{"compound": "amorphous InGaZnO4 of low density (4.75 g/cm³)", "system": "Ga atom (neighbours O at 1.83, 1.84 and 1.84 Å; H at 1.60 Å; nearest metal Zn at 2.94 Å; 1.6 Å from the defect) at an O vacancy holding one H (charge -1; as H on metal; the missing O was bonded to 1 Ga and 3 Zn; nearest metals Ga at 1.7 Å, Zn at 1.8 Å, Zn at 2.1 Å, Ga at 3.7 Å and In at 3.7 Å)", "method": "r²SCAN ΔSCF", "remark": "not checked against measurements; a learned potential made the glass; it may ionize in a larger cell; metals trap two of the electrons, and in HSE06 such forms are almost never as stable as charge +1; without the cell's charged background, about 0.2 eV higher per unit of positive charge", "core-level Ga 2p binding-energy shift (relative to its element's mean in the defect-free film) [eV]": 0.09}
{"compound": "amorphous Ga2O3", "system": "nearest metal to an H on metal at an O vacancy holding two H (charge 0)", "method": "LAK ΔSCF on r²SCAN geometries", "remark": "not checked against measurements; a learned potential made the glass", "core-level Ga 2p binding-energy shift (relative to its element's mean in the defect-free film, mean over 8 sites where that is Ga) [eV]": 0.08, "core-level Ga 2p binding-energy shift (relative to its element's mean in the defect-free film, lowest of 8 sites where that is Ga) [eV]": -0.37, "core-level Ga 2p binding-energy shift (relative to its element's mean in the defect-free film, highest of 8 sites where that is Ga) [eV]": 0.64, "scatter (1σ) of the core-level Ga 2p binding-energy shift (over 8 sites where that is Ga) [eV]": 0.34}